{"compound": "Mg4ZnO5", "space_group": "C2/m", "method": "HSE06", "remark": "or more", "smallest HSE06 direct gap between the first and second conduction bands near the band edge [eV]": 3}
{"compound": "rhombohedral ordered In1.5Ga0.5O3", "space_group": "No. 148", "method": "HSE06", "remark": "or more", "smallest HSE06 direct gap between the first and second conduction bands near the band edge [eV]": 3}
{"compound": "rhombohedral AgAsO3", "space_group": "No. 148", "method": "HSE06", "remark": "or more", "smallest HSE06 direct gap between the first and second conduction bands near the band edge [eV]": 3}
{"compound": "rhombohedral GaInO3", "space_group": "No. 148", "system": "carriers: electrons", "method": "HSE06", "remark": "or more", "smallest HSE06 direct gap between the first and second conduction bands near the band edge [eV]": 3}
{"compound": "trigonal Bi2Sr2S5", "space_group": "No. 164", "system": "carriers: electrons", "method": "HSE06", "smallest HSE06 direct gap between the first and second conduction bands near the band edge [eV]": 0.08, "smallest vertical energy difference, up to 5 eV, between the electron band and the next band near the conduction band edge in HSE06 [eV]": 0.08}
{"compound": "cubic Be4TeO7", "space_group": "No. 216", "method": "HSE06", "remark": "or more", "smallest HSE06 direct gap between the first and second conduction bands near the band edge [eV]": 3, "smallest vertical energy difference, up to 5 eV, between the electron band and the next band near the conduction band edge in HSE06 [eV]": 5.00}
{"compound": "rock-salt barium oxide", "space_group": "No. 225", "method": "HSE06", "remark": "or more", "smallest HSE06 direct gap between the first and second conduction bands near the band edge [eV]": 3}
{"compound": "spinel cadmium aluminate", "space_group": "No. 227", "method": "HSE06", "remark": "or more", "smallest HSE06 direct gap between the first and second conduction bands near the band edge [eV]": 3}